DFT results

SiGe (Ge content 71.875%)/SiGe (Ge content 3.125%) heterojunction, strained to Si (001)
functional: HSE06 + SOC
CBO (second layer − the first layer): -0.253 eV
VBO (first layer − the second layer): 0.720 eV
calculated energy gap of the first layer: 0.630 eV
calculated energy gap of the second layer: 1.10 eV

InGaAs (In content 93.75%)/InAlAs (In content 81.25%) heterojunction, strained to In₀.₈₇₅Al₀.₁₂₅As (001)
functional: HSE06 + SOC
CBO (second layer − the first layer): 0.250 eV
VBO (first layer − the second layer): 0.103 eV
calculated energy gap of the first layer: 0.322 eV
calculated energy gap of the second layer: 0.676 eV

InGaAs (In content 43.75%)/InGaP (In content 87.5%) heterojunction, strained to In₀.₃₇₅Al₀.₆₂₅As (001)
functional: HSE06 + SOC
CBO (second layer − the first layer): 0.282 eV
VBO (first layer − the second layer): 0.447 eV
calculated energy gap of the first layer: 0.719 eV
calculated energy gap of the second layer: 1.45 eV

GaAsSb (Sb content 31.25%)/InAlAs (In content 12.5%) heterojunction, strained to AlAs₀.₈₇₅Sb₀.₁₂₅ (001)
functional: HSE06 + SOC
CBO (second layer − the first layer): 0.207 eV
VBO (first layer − the second layer): 0.863 eV
calculated energy gap of the first layer: 0.862 eV
calculated energy gap of the second layer: 1.93 eV